Computed values

hybrid DFT (HSE06) predicts that YLiAu₄ in R3m has a theoretical band gap of 0.00 eV.
HSEsol+SOC gives BaSr₃Ni₄Si₄ in I4mm (at 3 GPa) a theoretical band gap of 0.00 eV.